DFT results

| compound | case | theory | remark | result |
|---|---|---|---|---|
| freestanding (100)-oriented Hf0.5Zr0.5O2 thin film 3 cation layers thick, cut from the ferroelectric orthorhombic Pca2_1 phase | P ∥ c, alternating Hf/Zr planes, unpassivated | r2SCAN+rVV10 | not checked against measurements; it may have no barrier to the lower form; only metastable | mean bond length of O bound to 2 cations (at the polarization's positive face) 2.02 Å; mean Bader charge of O bound to 2 cations (at the polarization's positive face) -1.27 e; mean bond length of O bound to 3 cations (at the polarization's positive face) 2.09 Å; mean Bader charge of O bound to 3 cations (at the polarization's positive face) -1.33 e |
| a free-standing (112) film of 8 cation layers cut from tetragonal (P42/nmc) HfO2 | indexed on a 3.6 × 3.6 × 5.2 Å cell, with 1 × (O added as a peroxide) on each face per 36 Å² cell | r2SCAN+rVV10 | not checked against measurements | mean bond length of O bound to 2 cations (at the surface) 2.02 Å; mean Bader charge of O bound to 2 cations (at the surface) -1.25 e; mean bond length of O bound to 3 cations (at the surface) 2.09 Å; mean Bader charge of O bound to 3 cations (at the surface) -1.30 e; mean bond length of peroxide O bound to 2 cations (at the surface) 2.20 Å; mean Bader charge of peroxide O bound to 2 cations (at the surface) -0.69 e |